First-principles data

Hf4Co7Ge6 in Im-3m, +1.5% shear strain between [110] and [001] / PBE / density of states within about 0.4 eV of the Fermi level: 0.444 states/eV per atom
beta-TiCl3 in No. 193, at the lattice parameters of ZrCl3 / PBE / largest spin moment on one atom: 0.215 μB
Gd5Al2Sb6 in Pbam / PBE+U / formation energy: -0.77 eV per atom
Co2P in Pnma / PBEsol / lattice constant a: 5.411 Å / lattice constant b: 3.469 Å / lattice constant c: 6.532 Å / density: 8.064 g/cm³ / mean distance to the nearest neighbour: 2.164 Å [experimental value: a = 5.67 Å (oP12, on the paper's own axes), density 7.55 g/cm³ (X-ray)]
Cd5ZnO6 (cadmium zinc oxide) in No. 10 / PET-OMat-S (machine-learned potential) / volume: 13.1 Å³ per atom
SrPbZr2O6 (strontium lead zirconium oxide) in No. 25 / MACE-MPA-0 (machine-learned potential) (remark: without LO-TO splitting) / highest zone-center phonon frequency: 719 cm⁻¹
GeTi3O8 in R3m, +3.6% biaxial strain in the (0001) plane / PET-OMAD-S (machine-learned potential) / volume: 24.0 Å³ per atom
Zn2STe in R3m, +1.6% biaxial strain in the (0001) plane, other dimensions held / PBEsol / mean distance to the nearest neighbour: 2.422 Å / shortest distance from Zn to its first shell of neighbours: 2.323 Å / longest distance from Zn to its first shell of neighbours: 2.638 Å